crystal  space group  functional  unit-cell edge length a [Å]
HfTiMoCo  F-43m  r²SCAN  6.270